Compound, System, Theory, Remark, Initial-state Ti 2p binding-energy shift caused by the defect (one atom 2.3 Å from the defect's centre) [eV], Initial-state Hf 4f binding-energy shift caused by the defect (mean over 3 atoms 2.3 Å from the defect's centre) [eV], Initial-state Hf 4f binding-energy shift caused by the defect (one atom 2.5 Å from the defect's centre) [eV], "Initial-state O 1s binding-energy shift caused by the defect (one atom 2.7 Å from the defect's centre, the lower in value of 2 sorts there) [eV]", "Initial-state O 1s binding-energy shift caused by the defect (one atom 2.7 Å from the defect's centre, the higher in value of 2 sorts there) [eV]", Initial-state O 1s binding-energy shift caused by the defect (mean over 2 atoms 2.8 Å from the defect's centre) [eV]
monoclinic HfO2(010) slab contacted on both sides by TiN(001), "O vacancy (2.2 Å into the monoclinic HfO2(010) from the electrode's outer plane; nearest its centre are Ti at 2.3 Å, Hf at 2.3 Å and Hf at 2.3 Å) in a stack", PBEsol on r2SCAN geometries, "atoms' shifts narrowly missed their lab check; one small model of the interface; the stack has a lower, rebuilt form", -0.24, -0.10, -0.13, 0.00, 0.07, 0.04